compound, space group, functional, bulk modulus [GPa]
MoTa7, "I4/mmm, #139", EAM (force field), 198